Simulation summary

[r2SCAN+rVV10] RbSn30MoSe32 (space group P1, No. 1): heat of formation = -0.48 eV/atom
[r2SCAN+rVV10] CsSnBr3 (space group Pnma): heat of formation = -1.36 eV/atom
[r2SCAN+rVV10] PbZn11S12 (space group C2, No. 5): heat of formation = -0.92 eV/atom
[DFT (r2SCAN)] Bi9AuNb4W4O36 (space group Pm, No. 6): heat of formation = -1.99 eV/atom
[DFT (PBEsol)] Bi2MgO4 (space group P4/ncc): heat of formation = -1.56 eV/atom
[r2SCAN+rVV10] K2MgSnS4 (space group I-42m, No. 121): heat of formation = -1.26 eV/atom
[hybrid DFT (HSE06)] HgCd2ZnSe4 (space group I-42m, No. 121): heat of formation = -0.67 eV/atom
[r2SCAN+rVV10] CdI2-type PdTe2, non-spin-polarized: heat of formation = -0.35 eV/atom; vs experiment: PdTe2 (P-3m1): formation enthalpy -75.75 kJ/mol (298.15 K, solution calorimetry)
[DFT (r2SCAN)] Cs3Ge13Si4 (space group Fd-3m, No. 227): heat of formation = -0.02 eV/atom
[r2SCAN+rVV10] GaAlO3 (space group Pna2_1, No. 33): heat of formation = -2.73 eV/atom
[vdW-DF3-opt2] SnGeSe2 (space group Pm, No. 6): heat of formation = -0.34 eV/atom
[r2SCAN+rVV10] TlBH4 (space group F-43m, No. 216): heat of formation = -0.07 eV/atom
[r2SCAN+rVV10] Na2InGaTe4 (space group I-42m, No. 121): heat of formation = -0.72 eV/atom
[DFT (r2SCAN)] MnBe (space group Pm-3m): heat of formation = -0.14 eV/atom
[r2SCAN+rVV10] KSi3P3 (space group Pbam): heat of formation = -0.38 eV/atom
[DFT (r2SCAN)] Rh2In3As (space group Fmm2, No. 42): heat of formation = -0.35 eV/atom